{"compound": "monoclinic KSbP₂S₆", "space_group": "No. 4", "method": "r²SCAN", "formation energy [eV per atom]": -0.58}
{"compound": "CuGa2AsSe2", "space_group": "I-4m2", "method": "r2SCAN+rVV10", "bulk modulus [GPa]": 73}
{"compound": "K3NaP2O6F2", "space_group": "P-3m1", "method": "r²SCAN", "magnetic moment [μB per atom]": 0.00}
{"compound": "monoclinic K₂Sr₃Br₈", "space_group": "No. 12", "method": "HSE", "calculated least direct gap [eV]": 5.77}
{"compound": "tetragonal LaMn₄Si₂", "space_group": "No. 136", "system": "nonmagnetic calculation", "method": "r²SCAN", "volume [Å³ per atom]": 14.4}
{"compound": "orthorhombic Y₃Au₄Zn₂", "space_group": "No. 38", "method": "r²SCAN", "formation energy [eV per atom]": -0.80}
{"compound": "tetragonal Sr₂Co₄GaSi₃", "space_group": "No. 99", "method": "GGA-PBEsol", "formation energy [eV per atom]": -0.50}
{"compound": "Rb2S2", "space_group": "P-62m", "method": "diffusion Monte Carlo on cohesion (with LDA's fixed nodes)", "cohesive energy by diffusion Monte Carlo [eV per atom]": 2.98}
{"compound": "cubic Sr₂ZnMoO₆", "space_group": "No. 225", "system": "nonmagnetic calculation", "method": "r²SCAN", "bulk modulus [GPa]": 154}
{"compound": "orthorhombic K₂S₃O₆ (dipotassium trithionate)", "space_group": "No. 62", "system": "(100) face", "method": "r²SCAN", "surface energy [J/m²]": 0.22}
{"compound": "tetragonal EuTi₂Bi₂O", "space_group": "No. 123", "method": "r²SCAN", "bulk modulus [GPa]": 70}
{"compound": "orthorhombic Mn₃NiP₂", "space_group": "No. 26", "method": "r2SCAN+DMFT at 600 K with a fixed double counting", "magnetic ions' share of the states at the poorer edge of the gap by DMFT, taken as 0 if there is no gap or a wide band sets it [%]": 0.00}
{"compound": "Ti₂GaC MAX phase", "space_group": "No. 194", "method": "r²SCAN", "shear modulus [GPa]": 119.2, "Young's modulus [GPa]": 283}
{"compound": "tetragonal Fe₂CoAl₄", "space_group": "No. 139", "method": "r²SCAN", "volume [Å³ per atom]": 13.4}
{"compound": "α-sodium aluminum dioxide", "method": "HSE", "calculated band gap [eV]": 6.86}
{"compound": "ZnSiBi2", "space_group": "I-42d", "system": "(312) surface", "method": "r2SCAN+rVV10", "surface energy [J/m²]": 0.60}
{"compound": "quadruple perovskite SrCu3Fe4O12", "space_group": "Im-3", "system": "(100) surface", "method": "r²SCAN", "surface energy [J/m²]": 1.21}
{"compound": "tetragonal ThRuSi₃", "space_group": "No. 107", "method": "r²SCAN", "density [g/cm³]": 7.83, "energy above competing phases [meV/atom]": -29, "cohesive energy [eV/atom]": 6.00, "states at Fermi level [per eV per atom]": 0.32}
{"compound": "hexagonal NbMnSi", "space_group": "No. 189", "method": "r2SCAN+rVV10", "formation energy [eV per atom]": -0.62}
{"compound": "orthorhombic BiIn₂Se₄I", "space_group": "No. 62", "system": "(102) face", "method": "r2SCAN+rVV10", "remark": "perhaps lowered by a distortion", "surface energy [J/m²]": 0.29}
{"compound": "monoclinic CuCdGaS₃", "space_group": "No. 8", "system": "(512̄) face", "method": "r²SCAN", "surface energy [J/m²]": 0.50}
{"compound": "monoclinic Cu₂Al₂TeS₃", "space_group": "No. 5", "method": "r²SCAN", "formation energy [eV per atom]": -0.79}
{"compound": "tetragonal MoZnAl₂", "space_group": "No. 139", "method": "r²SCAN", "volume [Å³ per atom]": 14.6}
{"compound": "trigonal CdPdTeO₆", "space_group": "No. 163", "method": "HSE", "calculated least direct gap [eV]": 3.39}